{"formula": "single ruthenium adatom on copper (100) subjected to 3% in-plane biaxial compression", "xc": "transition-state theory on r²SCAN+rVV10", "remark": "not checked against measurements", "hopping rate per path in the easiest direction at 25 °C [s⁻¹]": 26, "hopping rate per path in the easiest direction at 100 °C [s⁻¹]": 4500, "hopping rate per path in the easiest direction at 250 °C [s⁻¹]": 1.6e+06, "hopping rate per path in the easiest direction at 400 °C [s⁻¹]": 4.3e+07}